{"compound": "a-Si3N4 with 4.3 NH2/nm² and 4.3 NH/nm²", "system": "reaction [C6H4N3]* + Ru(tmm)(CO)3 → [C6H4N3]Ru(tmm)(CO)2* + CO (Ru(tmm)(CO)3 = tricarbonyl(trimethylenemethane)ruthenium) at a full inhibitor layer of benzotriazole (bound by benzotriazole + NH2* → C6H4N3* + NH3; 3.4 per nm²), less one molecule per cell,, cell footprint 1.16 nm², gas pressure set to 10 Pa", "method": "transition-state theory on rev-vdW-DF2//r2SCAN+rVV10", "remark": "not checked against measurements; from a constrained structure, not a true saddle; its edge-sharing tetrahedra may be unusually reactive; one patch of a glass that a learned potential made; the slab has a lower form; with estimated vibrations", "log10 of the net rate per site in s⁻¹, ignoring competing reactions (150 °C)": -17.3, "log10 of the net rate per site in s⁻¹, ignoring competing reactions (250 °C)": -14.0, "log10 of the net rate per site in s⁻¹, ignoring competing reactions (350 °C)": -11.8}
{"compound": "amorphous HfO2 surface with 6.7 F atoms per nm²", "system": "reaction F* + RuO4 → RuO4F* (bound by one of its O in the place of that F), cell footprint 1.19 nm², gas pressure set to 10 Pa", "method": "transition-state theory on rev-vdW-DF2//r2SCAN+rVV10", "remark": "this method missed its lab check on sticking probabilities; one patch of a glass that a learned potential made; the product can fall back, so it assumes a further step that takes 1 s; the slab has a lower form", "log10 of the net rate per site in s⁻¹, ignoring competing reactions (150 °C)": -20.7, "log10 of the net rate per site in s⁻¹, ignoring competing reactions (250 °C)": -19.2, "log10 of the net rate per site in s⁻¹, ignoring competing reactions (350 °C)": -18.1, "log10 of the net rate per site in s⁻¹, ignoring competing reactions (450 °C)": -17.3}
{"compound": "bare ruthenium(0001)", "system": "reaction Ru(EtCp)2 → C14H17Ru* + H* (by C-H scission; Ru(EtCp)2 = bis(ethylcyclopentadienyl)ruthenium) at a full inhibitor layer of 2,2,6,6-tetramethyl-3,5-heptanedione (enol) (bound by Hthd → C11H19O2* + ½ H2; 1.9 per nm²), less one molecule per cell,, cell footprint 1.57 nm², gas pressure set to 10 Pa", "method": "transition-state theory on rev-vdW-DF2//r2SCAN+rVV10", "remark": "not checked against measurements; assumes that the H is carried off; the inhibitors move aside, over an unknown barrier; with estimated vibrations", "log10 of the net rate per site in s⁻¹, ignoring competing reactions (150 °C)": 2.8, "log10 of the net rate per site in s⁻¹, ignoring competing reactions (250 °C)": 2.4, "log10 of the net rate per site in s⁻¹, ignoring competing reactions (350 °C)": 1.8}
{"compound": "a-SiO2 with a surface OH coverage of 4.1 per nm²", "system": "reaction [C2H3O2]* + HfCp(NMe2)3 → NMe2* + [C2H3O2]Hf(C5H5)(NMe2)2 (HfCp(NMe2)3 = (cyclopentadienyl)tris(dimethylamido)hafnium) at a full inhibitor layer of acetic acid (bound by AcOH + OH* → C2H3O2* + H2O; 3.4 per nm²), cell footprint 1.45 nm², gas pressure set to 10 Pa", "method": "transition-state theory on r2SCAN+rVV10", "remark": "not checked against measurements; an unconfirmed saddle; one patch of a glass that a learned potential made; the separated products may be too high; the slab has a lower form; with estimated vibrations", "log10 of the net rate per site in s⁻¹, ignoring competing reactions (150 °C)": -9.0, "log10 of the net rate per site in s⁻¹, ignoring competing reactions (250 °C)": -8.2, "log10 of the net rate per site in s⁻¹, ignoring competing reactions (350 °C)": -7.7}
{"compound": "a-Al2O3 with a surface OH coverage of 7.2 per nm²", "system": "reaction MoCl5 → MoCl4* + Cl* at a full inhibitor layer of hexanethiol (bound by HexSH + OH* → C6H13S* + H2O; 4.5 per nm²), cell footprint 1.11 nm², gas pressure set to 10 Pa", "method": "transition-state theory on HSE06-D3(BJ)//r2SCAN+rVV10", "remark": "not checked against measurements; a higher saddle may lie on the way; a surface atom is drawn up, over an unknown barrier; an unconfirmed saddle; its electronic state is in doubt; one patch of a glass that a learned potential made; the product can fall back, so it assumes a further step that takes 1 s; the slab has a lower form; with estimated vibrations", "log10 of the net rate per site in s⁻¹, ignoring competing reactions (250 °C)": -20.0, "log10 of the net rate per site in s⁻¹, ignoring competing reactions (400 °C)": -18.7, "log10 of the net rate per site in s⁻¹, ignoring competing reactions (550 °C)": -17.8}
{"compound": "bare W(110)", "system": "reaction [C4H7O]* + Ru(tmm)(CO)3 → [C4H7O]Ru(tmm)(CO)2* + CO (Ru(tmm)(CO)3 = tricarbonyl(trimethylenemethane)ruthenium) at a full inhibitor layer of butanal (bound by butanal → C4H7O* + ½ H2; 4.0 per nm²), less one molecule per cell,, 1.48 nm² cell, gas at 10 Pa", "method": "transition-state theory on r2SCAN+rVV10", "remark": "not checked against measurements; from a constrained structure, not a true saddle; the product can fall back, so it assumes a further step that takes 1 s; with estimated vibrations", "log10 of the net rate per site in s⁻¹, ignoring competing reactions (150 °C)": -5.1, "log10 of the net rate per site in s⁻¹, ignoring competing reactions (250 °C)": -6.0, "log10 of the net rate per site in s⁻¹, ignoring competing reactions (350 °C)": -5.0}
{"compound": "hydroxylated ZrO2(-111) in the monoclinic phase, with 4.5 bridging OH/nm²", "system": "reaction [C5H13O2Si]* + Ru(EtCp)2 → EtCp* + [C5H13O2Si]Ru(EtCp)* (Ru(EtCp)2 = bis(ethylcyclopentadienyl)ruthenium) at a full inhibitor layer of trimethoxy(propyl)silane (bound by Si(nPr)(OMe)3 + H* → SiC5H13O2* + CH4O; 2.3 per nm²), cell footprint 1.33 nm², gas pressure set to 10 Pa", "method": "transition-state theory on r2SCAN+rVV10", "remark": "not checked against measurements; from a constrained structure, not a true saddle; the final products' energy is unknown; with estimated vibrations", "log10 of the net rate per site in s⁻¹, ignoring competing reactions (150 °C)": -56.6, "log10 of the net rate per site in s⁻¹, ignoring competing reactions (250 °C)": -46.1, "log10 of the net rate per site in s⁻¹, ignoring competing reactions (350 °C)": -39.0}
{"compound": "pristine TiN(100)", "system": "reaction InCp → C5H4In* + H* (by C-H scission, with the H going to the surface's N; InCp = (cyclopentadienyl)indium), cell footprint 1.16 nm², gas pressure set to 10 Pa", "method": "transition-state theory on optB88-vdW//r2SCAN+rVV10", "remark": "r2SCAN+rVV10 missed its lab check on sticking probabilities; its electronic state is in doubt; the product can fall back, so it assumes a further step that takes 1 s; with estimated vibrations", "log10 of the net rate per site in s⁻¹, ignoring competing reactions (150 °C)": -16.8, "log10 of the net rate per site in s⁻¹, ignoring competing reactions (250 °C)": -15.9, "log10 of the net rate per site in s⁻¹, ignoring competing reactions (350 °C)": -15.3, "log10 of the net rate per site in s⁻¹, ignoring competing reactions (450 °C)": -14.8}